Crystal & Space group & Method & Remark & Formation energy referenced to the P$\bar{3}$1m phases of Mo$_2$Ge and Mo$_2$B [meV/atom] \\
\hline
Mo6BGe2 & P-31m & HISS & doubtful: the cell and its end members may not have kept one structure & 18.59 \\